DFT (LDA) predicts that polar o-ZrO$_2$ with 3.12% of the cations replaced by Sr and 1.56% of the O sites left vacant as compensation ((111) film at +2% biaxial strain, one quasi-random Zr31SrO63 cell, uniform polarization reversal with the polar and spacer layers swapping roles) (remark: the same calculation in r2SCAN+rVV10 missed its lab check; real films switch at far lower fields) has an intrinsic E$_c$ from the steepest slope of the path (forward) of 7.2 MV/cm and an ideal coercive field from the steepest point of the switching energy profile, backward of 5.6 MV/cm.
HSE06 on r²SCAN geometries predicts that an O atom (bonded to 2 In and 1 Zn; 3.66 Å from the defect) at interstitial H (charge -1; as a hydroxyl; nearest metals Ga at 2.5 Å, In at 2.7 Å, Ga at 2.8 Å, In at 3.0 Å and Zn at 3.1 Å) in a-InGaZnO (In:Ga:Zn = 1:1:2) (remark: such values missed their lab check; a learned potential made the glass; the structure isn't a minimum in HSE06; metals trap two of the electrons, and in HSE06 such forms are almost never as stable as charge +1; includes a lasting rearrangement of the glass) has a ¹⁷O quadrupole coupling C_Q (eQV_zz/h) of 4.82 MHz.
r²SCAN + spin-orbit coupling + Boltzmann transport with a constant mean free path predicts that tetragonal Ta$_2$Se in P4/nmm, no. 129 (r2SCAN structure) (remark: not checked against measurements; without dispersion, so weakly bound layers or chains may lie too far apart) has a transverse orbital magnetoresistance Δρ/ρ at Bλ = 100 T nm (averaged over three axes) of 2.4 %, a transverse orbital magnetoresistance Δρ/ρ at Bλ = 1000 T nm (averaged over three axes) of 74 %, a longitudinal orbital MR ratio [ρ(B) − ρ(0)]/ρ(0) at Bℓ = 100 T nm, three-axis mean of 0.68 % and a longitudinal orbital MR ratio [ρ(B) − ρ(0)]/ρ(0) at Bℓ = 1000 T nm, three-axis mean of 17 %.
ωB97M-V//ωB97X-D3(BJ) predicts that dissociative electron attachment to gas-phase MoCl(NH$_2$) producing MoCl⁻ and NH$_2$ (remark: not checked against measurements; a ground state's spin is unsure) has an E$_{th}$ (thermochemical, 0 K) of 2.24 eV.
r²SCAN-D4//ωB97X-D3(BJ) predicts that gaseous Nb(O)H⁻ (quartet, anion of: hydridooxoniobium) (remark: the doublet is spin-contaminated, so the true gap may differ much; a ground state's spin is unsure) has an electronic energy of the doublet relative to the quartet of 0.14 eV.
a collision-limit estimate on CCSD(T)//PBE0-D3(BJ) predicts that the gas-phase reaction [Cd(OMe)2]2 → 2 Cd(OMe)2 (remark: not checked against measurements) has a maximum possible log10 k∞ at 200 °C, k∞ in s⁻¹ of 0.9, a maximum possible log10 k∞ at 300 °C, k∞ in s⁻¹ of 4.0 and a maximum possible log10 k∞ at 400 °C, k∞ in s⁻¹ of 6.1.
LAK on r²SCAN geometries gives an H atom (neighbours Ga at 1.57 Å (which has 3 O), Zn at 2.13 Å (3 O); nearest O at 2.52 and 2.53 Å) at an O vacancy holding one H (charge -1; as H on metal; the missing O was bonded to 1 In, 1 Ga and 1 Zn; nearest metals Zn at 1.8 Å, In at 1.8 Å, In at 2.8 Å, In at 2.9 Å and Ga at 3.1 Å) in a-InGaZnO (In:Ga:Zn = 4:2:3) (remark: such values missed their lab check, which had only other elements; a learned potential made the glass; metals trap two of the electrons, and in HSE06 such forms are almost never as stable as charge +1) a C_Q (e²qQ/h) of ²H of 0.076 MHz and an electric-field-gradient (EFG) asymmetry η of 0.11.
HSE06 on r²SCAN+rVV10 geometries gives antipolar o-Hf$_{0.5}$Zr$_{0.5}$O$_2$ (Pbca) with Ce substituted at 37.5% of the cation sites (stress-free, one quasi-random Ce12Hf10Zr10O64 cell) (remark: not checked against measurements) a calculated bandgap (counting any defect levels) of 3.70 eV.
r²SCAN+rVV10 predicts that monoclinic (P21/c) HfO2 with Al on 6.25% of the cation sites and Ta on 6.25% of the cation sites (clamped to the polar phase's (001) plane at -2% biaxial strain, in its own lowest orientation, one quasi-random Hf28Al2Ta2O64 cell) has a cell volume normalised by the number of cation sites of 32.91 Å³ and a mean biaxial stress (tension positive) of -7.9 GPa.
HSE06-D3(BJ)//r²SCAN+rVV10 with a ωB97M-V cluster correction predicts that the etch step (*N)2(*NH)Si(OH) + HCl(g) → (*N)2SiCl(OH)···*NH2 (HCl adding across the Si-N back bond (to *NH)) on β-Si$_3$N$_4$(0001) surface with 6.0 NH$_2$ groups and 6.0 NH groups per nm² (1.50 nm² cell) (remark: not checked against measurements) has a pre-reaction adsorption energy (negative = favorable) of -0.51 eV.
HSE06 on r²SCAN geometries gives an O atom (bonded to 3 In and 1 Zn; 3.17 Å from the defect) at an O vacancy (charge 0; the missing O was bonded to 2 In and 1 Ga; nearest metals In at 1.7 Å, In at 2.3 Å, Ga at 2.4 Å, Ga at 3.1 Å and Zn at 3.5 Å) in a-InGaZnO (In:Ga:Zn = 3:1:2) (remark: such values missed their lab check; a learned potential made the glass; it may ionize in a larger cell) a ¹⁷O quadrupole coupling C_Q (eQV_zz/h) of 3.50 MHz.
B2GP-PLYP-D3(BJ)//ωB97X-D3(BJ) gives the gas-phase dissociation tBuI → tBu + I (parent molecule: tert-butyl iodide) (remark: not checked against measurements) a bond strength (BDE, 0 K) of 2.26 eV.
r²SCAN+rVV10 gives the reaction Si-N + H2O → Si-OH + H-N of one molecule with one Si-N bond in a-Si$_2$N$_2$O (at one 1.75 Å bond picked as typical, with the attacked Si bonded to 4 N, and the leaving N to 3 Si at angles of 109° and 121° to the bond) (remark: not checked against measurements; a learned potential made the glass) a pre-reaction complex (PRC) formation energy from the free gas molecule and the empty glass host of -0.38 eV.
rev-vdW-DF2 on r²SCAN+rVV10 geometries gives the reaction Si-N + HF → Si-F + H-N of one molecule with one Si-N bond in Si-rich hydrogenated amorphous silicon nitride (a-SiN:H, 13 at.% H, Si$_{52}$N$_{56}$H$_{16}$ supercell) (at one 1.75 Å bond picked as typical, with the attacked Si bonded to 1 H and 3 N, and the leaving N to 3 Si at angles of 108° and 125° to the bond) (remark: not checked against measurements; the glass is a bond-switching model) a pre-reaction complex (PRC) formation energy from the free gas molecule and the empty glass host of -0.49 eV.
RPBE on r²SCAN+rVV10 geometries predicts that Bi adatom on a free-standing 1H-MoS$_2$ monolayer with a V_S2 column vacancy (top and bottom S of the same column missing) (remark: the same calculation in r2SCAN+rVV10 missed its lab check) has an E$_b$ at the lowest-energy site, relative to the free atom (positive = bound) of 1.77 eV, an energy at the top of the pass-through barrier, relative to the atom far from the sheet of 3.15 eV, an energy at the global minimum site vs. adatom on the pristine sheet of -1.82 eV and a transition-state energy of through-layer migration, adatom on the pristine layer as reference of 3.09 eV.
DFT-r2SCAN predicts that a substitutional Li atom in cubic iridium (Ir) in Fm$\bar{3}$m, no. 225 (remark: not checked against measurements) has a dissolution energy of Li, referenced to bulk Li of -0.45 eV.
DFT-r2SCAN gives the 30° Shockley partial in cubic boron monophosphide (BP) in F$\bar{4}$3m, no. 216 (Burgers vector 1/6⟨112⟩, line along ⟨110⟩, glide plane (111), core structure: glide set, with its core atoms paired along the line, dipole array with cores 15 Å apart) (remark: not checked against measurements) a shortest B-P bond length at the B core of 1.90 Å, a max. B-P bond length, B core of 2.07 Å and a B-B bond length at the B core of 1.89 Å.
r²SCAN with semicore states predicts that an O atom (bonded to 3 In and 1 Ga at 1.96 to 2.28 Å) in amorphous InGaZnO$_4$ (defect-free, quenched sample 4) (remark: such values missed their lab check; a learned potential made the glass; the sign means little, as η is near 1) has a ¹⁷O quadrupole coupling C_Q (eQV_zz/h) of -1.70 MHz.
DFT-HSE06 gives an O atom (bonded to 1 H at 0.99 Å, 1 Ga at 1.88 Å and 1 In at 2.23 Å; bonded to the added H; 3.8 Å into the amorphous InGaZnO4 from the interface) at interstitial H (charge +1; 4.7 Å into the amorphous InGaZnO4 from the interface) in a stack of amorphous Al$_2$O$_3$ film on amorphous InGaZnO$_4$ (remark: one small model of the interface; includes a wider rearrangement of the stack) a q_O (IAO, ground state) of -0.75 e.
PBEsol at r²SCAN's lattice gives a C-for-O substitution next to a Ta-for-Hf substitution in baddeleyite-type hafnium dioxide (charge -2, at a 4-fold site of O, C1 symmetry) a bond length r(C–Ta) in the defect centre of 2.013 Å.
r²SCAN+rVV10//rev-vdW-DF2 gives Ta(CH$_3$)Cl$_4$ adsorbate on Al$_3$Ta(110), Al-terminated (remark: the same calculation in rev-vdW-DF2 missed its lab check) a formation energy taking Ta(s), CH$_4$(g), HCl(g) and H$_2$(g) as the reference states of -4.83 eV.
DFT-HSE06 gives a Hg-for-Zr substitution in monoclinic zirconium oxide in P2$_1$/c, no. 14 (net spin 1 μB at charge -1 and 0 μB at charge -2) (remark: one charge is never the lowest (negative U); such barriers missed their lab check, and real ones can be far lower) a classical barrier for electron capture at charge state -1 (configuration-coordinate diagram) of 2.11 eV.
DFT-r2SCAN gives an In atom (bonded to 5 O; 3.40 Å from the defect) at an O vacancy holding one H (charge +1; as H on metal; the missing O was bonded to 2 In and 2 Zn; nearest metals Zn at 2.0 Å, In at 2.1 Å, In at 2.4 Å, Zn at 2.6 Å and Zn at 3.1 Å) in a-InGaZnO (In:Ga:Zn = 3:1:1) (remark: such values missed their lab check, which had only other elements; a learned potential made the glass) a ¹¹⁵In nuclear quadrupole coupling constant (C_Q) of 146 MHz and an electric-field-gradient (EFG) asymmetry η of 0.28.
DFT-r2SCAN predicts that a single nickel atom adsorbed on the silicon-terminated (101) face of NiSi in the MnP structure (top atoms shifted to the lowest form found in the cut's own cell) (remark: this method missed its lab check on pure metals' adatoms; may depend on the cell's size; this form of the face wouldn't be stable in equilibrium) has a migration energy barrier in the [010] direction of 0.63 eV, an effective diffusion barrier along [010], formation energy plus migration barrier, stoichiometric crystal at 300 °C of 0.80 eV, a migration energy in the [010] direction referenced to the lowest metastable state on the path of 0.43 eV, a migration energy perpendicular to [010] of 1.30 eV and an activation energy for diffusion perpendicular to [010] (formation + migration), stoichiometric crystal at 300 °C of 1.47 eV.